Simulation summary

| compound | space group | system | method | remark | result |
|---|---|---|---|---|---|
| (112̄0) W₂RuIr₄Cu surface | P3m1 | 4.1 Å film | r2SCAN meta-GGA | - | average distance from each atom to its closest neighbor 2.503 Å; z_max − z_min of the slab's atomic positions 2.696 Å; shortest interatomic contact 2.355 Å |
| ordered Zr₁.₅Ti₁.₅Ir | R32 | - | PET-OMat-S (machine-learned potential) | - | ΔHf -0.50 eV per atom |
| (100) CaNiSb₂ surface | P4/nmm | 6.5 Å film | HISS | - | work function Φ 3.87 eV |
| Ag3PSe4 | Pmn21 | - | evGW0@r²SCAN | - | calculated energy band gap 1.35 eV |
| TiNbGaAl | Pmmm | Ge substituting for Ga, 1 in 8 | N12 | - | density of states within about 0.4 eV of the Fermi energy 0.577 states/eV per atom |
| ordered Si₀.₅Ge₀.₁Sn₀.₄ | Imm2 | neutral vacancy on the Sn sublattice (site 3 of 4), 30-atom cell, from the pure elements | optPBE-vdW | doubtful: it includes the strain energy of another functional's geometry | ΔEf 2.41 eV |
| Mo2S2SeTe | Pm | - | r²SCAN+D3(BJ) | - | harmonic average of the effective mass of holes over crystal directions 1.068 m_e |
| Ga3AlPAs3 | P3m1 | - | r2SCAN meta-GGA | - | calculated energy band gap 1.29 eV |
| Hf₃TiZn | Cmcm | - | BEEF-vdW | doubtful: it includes the strain energy of another functional's geometry | mixing enthalpy with respect to I4/mmm Ti₄Zn and I4/mmm Hf₄Zn 24.76 meV/atom |
| LaIr₃Pt₂ | P6/mmm | - | r²SCAN+rVV10 | - | density of states within about 0.4 eV of the Fermi energy 0.755 states/eV per atom |
| Ba₅LaO₆ | C2/m | neutral vacancy on the Ba sublattice (site 2 of 3), 36-atom cell, from the pure elements | SevenNet-l3i5 (machine-learned potential) | - | ΔEf 0.45 eV |
| Fr₂Tl₃I₅ | C2/m | - | r²SCAN+rVV10 | - | calculated widest band gap in the vicinity of the Fermi level 2.863 eV; calculated gap between the highest occupied and lowest unoccupied levels 2.863 eV |
| SiSn | Fmmm | (001) surface, 11.0 Å film, hydrogen-capped | rev-vdW-DF2 | - | density of states within about 0.2 eV of the Fermi energy 0.031 states/eV per atom |
| CaCo₂SiP | I4mm | Rh on the Co site, 1 in 10 | DFT (PBEsol) | - | density of states within about 0.4 eV of the Fermi energy 0.609 states/eV per atom |
| MgY₂Rh₄P₃ | C222 | Sb on the P site (8-fold site), 1 in 9 | HSE06 hybrid DFT | doubtful: it includes the strain energy of another functional's geometry | substitutional energy 0.32 eV |
| BaSr8Ca4 | I4/m | (100) surface, 7.4 Å film | HSE06 hybrid DFT | - | work function Φ 2.62 eV |